Task: estimate the optB88-vdW result for the (001) surface of HfNbN2 (Pmmn) (5.3 Å film).
Answer: electronic density of states near the Fermi level (within about 0.2 eV) 0.630 states/eV per atom

Q: What does GGA-PBE give for NiRuSi4 (P4/mmm, No. 123)?
A: The volume is 14.3 A^3/atom.

Task: estimate the GGA-PBE result for a neutral interstitial N atom in Fe (elemental iron) (I4/mmm, No. 139) (32-atom cell, from the pure elements).
Answer: formation enthalpy -0.12 eV

Q: What does rigid-ion Morse (force field) give for the (001) surface of MgGeO3 (C2/m) (11.9 Å film)?
A: The γ_surf is 1.13 J m-2.